DFT results

When AlI₃ adsorbed on hydroxylated α-cristobalite SiO₂(101) with 4.9 single Si–OH groups per nm² (molecular adsorption, coverage 0.61 nm⁻²) is calculated with rev-vdW-DF2//r²SCAN+rVV10 (remark: the same calculation in r2SCAN+rVV10 missed its lab check; counts from the monomer, though the vapour can be largely dimers), the Ead (negative values indicate attraction to the surface) is -1.49 eV.

When Co(CO)3(NO) adsorbed on bare Ge(100), with buckled dimers (p(2×2)) (coverage 0.78 per nm², intact) is calculated with rev-vdW-DF2//r²SCAN+rVV10 (remark: the same calculation in r2SCAN+rVV10 missed its lab check), the Ead (negative values indicate attraction to the surface) is -0.75 eV.

We ran RPBE//rev-vdW-DF2 on CO adsorbed on Rh(111) precovered with 6.0 N per nm² (1.01 nm² cell) (remark: the same calculation in rev-vdW-DF2 missed its lab check on clean surfaces; the layer has a lower arrangement that the search missed) and found that its adsorption energy, with more negative values meaning stronger binding is -1.37 eV and its adsorption energy penalty vs. the clean surface (positive = weaker binding) is 0.21 eV.

We ran RPBE-D3//r²SCAN+rVV10 on hydroxylated α-Al₂O₃(0001) (15.3 bridging OH per nm²) with adsorbed CH₂F₂ (molecular adsorption, coverage 0.73 nm⁻²) (remark: not checked against measurements) and found that its Ead (negative values indicate attraction to the surface) is -0.34 eV.

When TMCS adsorbed on a bare NiAl(110) surface (molecular adsorption, coverage 1.08 nm⁻²) is calculated with r²SCAN+rVV10 (remark: this method missed its lab check), the Ead (negative values indicate attraction to the surface) is -0.43 eV.

We ran ωB97M-V//r²SCAN+rVV10 on GaMe3 adsorbed on bare β-Ga2O3(010) (molecular adsorption, coverage 0.73 nm⁻²) (remark: not checked against measurements; the surface is metastable, as it has a lower form; at best metastable, as a reacted form is lower in r2SCAN+rVV10) and found that its Ead (negative values indicate attraction to the surface) is -1.48 eV.

When W(NtBu)2(NMe2)2 adsorbed on amorphous HfO2 with 6.7 OH per nm² (molecular adsorption, coverage 0.42 nm⁻²) is calculated with ωB97M-V//r²SCAN+rVV10 (remark: not checked against measurements; one small patch, and a learned potential made the glass; at best metastable, as a reacted form is lower in r2SCAN+rVV10), the Ead (negative values indicate attraction to the surface) is -1.77 eV.

We ran RPBE-D3//r²SCAN+rVV10 on MoO2Cl2 adsorbed on a free sheet of graphene (coverage 0.77 per nm², intact) (remark: not checked against measurements) and found that its Ead (negative values indicate attraction to the surface) is -0.40 eV.

When adsorbed atomic Cl on Si-terminated NbSi₂(101̄2) is calculated with r²SCAN+rVV10//rev-vdW-DF2 (remark: the same calculation in rev-vdW-DF2 missed its lab check), the adsorption energy, with more negative values meaning stronger binding is -3.81 eV and the formation energy referenced to gas-phase HCl and H₂ is -1.54 eV.

We ran HSE06-D3//r²SCAN+rVV10 on the SiH₂Cl₂/Si(100) adsorption system, bare p(2×2) substrate with buckled dimers (molecular adsorption, coverage 0.85 nm⁻²) (remark: the same calculation in r2SCAN+rVV10 missed its lab check; at best metastable, as a reacted form is lower in r2SCAN+rVV10) and found that its Ead (negative values indicate attraction to the surface) is -0.63 eV.

When CHF₃-adsorbed hydroxylated m-ZrO₂ (1̄11) surface, 4.5 bridging OH groups/nm² (molecular adsorption, coverage 0.75 nm⁻²) is calculated with rev-vdW-DF2//r²SCAN+rVV10 (remark: not checked against measurements), the Ead (negative values indicate attraction to the surface) is -0.46 eV.

We ran RPBE//rev-vdW-DF2 on Cl adatom on the Ru(0001) surface with an initial B areal density of 23.6 nm⁻² (simulation cell of 1.02 nm² in the surface plane) (remark: the same calculation in rev-vdW-DF2 missed its lab check on clean surfaces; the surface itself rearranges; the layer has a lower arrangement that the search missed; the search may have missed a lower arrangement of the layer) and found that its adsorption energy, with more negative values meaning stronger binding is -3.06 eV and its adsorption energy penalty vs. the clean surface (positive = weaker binding) is 0.33 eV.

When PH₃ on the bare surface of amorphous InGaZnO₄ (molecular adsorption, coverage 0.86 nm⁻²) is calculated with RPBE-D3//r²SCAN+rVV10 (remark: not checked against measurements; one small patch, and a learned potential made the glass), the Ead (negative values indicate attraction to the surface) is -1.04 eV.

When SiMe3(NEt2) adsorbed on amorphous Si2N2O with 1.7 NH2, 3.4 OH and 3.4 NH per nm² (molecular adsorption, coverage 0.85 nm⁻²) is calculated with ωB97M-V//r²SCAN+rVV10 (remark: not checked against measurements; one small patch, and a learned potential made the glass; the surface is metastable, as it has a lower form), the Ead (negative values indicate attraction to the surface) is -0.85 eV.

When SiH2(NEt2)2 adsorbed on bare Si0.5Ge0.5(100), with buckled dimers (p(2×2)) (molecular adsorption, coverage 0.41 nm⁻²) is calculated with r²SCAN+rVV10 (remark: this method missed its lab check; one random arrangement of the alloy), the Ead (negative values indicate attraction to the surface) is -1.82 eV.

We ran RPA@PBEsol//r²SCAN+rVV10 on acetylacetone (enol) adsorbed on β-Si3N4(0001) with 6.0 OH and 6.0 NH per nm² (molecular adsorption, coverage 0.67 nm⁻²) (remark: not checked against measurements; the surface is metastable, as it has a lower form) and found that its Ead (negative values indicate attraction to the surface) is -0.62 eV.

We ran r²SCAN+rVV10 on trisilylamine adsorbed on bare C54-TiSi2(001) (molecular adsorption, coverage 0.64 nm⁻²) (remark: not checked against measurements; the thin slab distorts; the surface is metastable, as it has a lower form; at best metastable, as a reacted form is lower in r2SCAN+rVV10; a bond of the surface opens) and found that its Ead (negative values indicate attraction to the surface) is -1.73 eV.

When HF on unpassivated, bare Pd(111) (molecular adsorption, coverage 0.95 nm⁻²) is calculated with rev-vdW-DF2 (remark: the same calculation in r2SCAN+rVV10 missed its lab check), the Ead (negative values indicate attraction to the surface) is -0.19 eV.

We ran vdW-DF2 on HfI₄ on bare beta-Mo₂N(001) (molecular adsorption, coverage 0.69 nm⁻²) (remark: the same calculation in r2SCAN+rVV10 missed its lab check; the surface is metastable, as it has a lower form) and found that its Ead (negative values indicate attraction to the surface) is -3.09 eV.

We ran rev-vdW-DF2//r²SCAN+rVV10 on SiCl4 adsorbed on hydroxylated bixbyite In2O3(111), with 3.4 bridging OH per nm² (coverage 0.56 per nm², intact) (remark: not checked against measurements; partly dissociated, with a bond stretched by over 18%; at best metastable, as a reacted form is lower in r2SCAN+rVV10; a bond of the surface opens) and found that its Ead (negative values indicate attraction to the surface) is -1.19 eV.

We ran RPBE//rev-vdW-DF2 on adsorbed Al(CH₃)₂F on Al-terminated RuAl(100) carrying 13.0 pre-adsorbed F per nm² (simulation cell of 1.07 nm² in the surface plane) (remark: the same calculation in rev-vdW-DF2 missed its lab check on clean surfaces; the layer rearranges into a higher form than its reference, and a lower one may exist; an adsorbed state may be short-lived) and found that its adsorption energy, with more negative values meaning stronger binding is 2.29 eV and its adsorption energy penalty vs. the clean surface (positive = weaker binding) is 3.39 eV.

When Si(OEt)4 adsorbed on a free monolayer of MoS2 (molecular adsorption, coverage 0.72 nm⁻²) is calculated with r²SCAN+rVV10 (remark: not checked against measurements), the Ead (negative values indicate attraction to the surface) is -0.72 eV.

We ran RPBE//rev-vdW-DF2 on adsorbed RuCl₃ on the Ru/Si-terminated (110) surface of CsCl-type RuSi (remark: the same calculation in rev-vdW-DF2 missed its lab check) and found that its adsorption energy, with more negative values meaning stronger binding is -2.78 eV and its formation energy with Ru(s), HCl(g) and H₂(g) as reference states is -0.58 eV.

When Al(CH3CH(CH2)CH3)2(Me-amd) adsorbed on Al/Ir-terminated IrAl(110) (Me-amd: N,N'-dimethylacetamidinate) is calculated with optB88-vdW//rev-vdW-DF2 (remark: the same calculation in rev-vdW-DF2 missed its lab check), the adsorption energy, with more negative values meaning stronger binding is -2.39 eV and the E_form using solid Al and CH₄, NH₃ and H₂ gases as references is 5.71 eV.